{"formula": "zinc-blende InP", "sg": "F-43m", "case": "diffusion of interstitial K, path: the lowest for long-range travel, charge +1", "xc": "r2SCAN meta-GGA", "remark": "this method missed its lab check", "E_m(ΔV/V_0 = -1.5%, hydrostatic strain) [eV]": 1.338, "E_m(ΔV/V_0 = +1.5%, hydrostatic strain) [eV]": 1.257, "activation energy for migration in the most favorable orientation, (001) biaxial strain of -2% [eV]": 1.333, "activation energy for migration in the most favorable orientation, (001) biaxial strain of +2% [eV]": 1.236, "E_m under [110] uniaxial stress at -1% strain (most favourable orientation) [eV]": 1.261, "E_m under [110] uniaxial stress at +1% strain (most favourable orientation) [eV]": 1.238}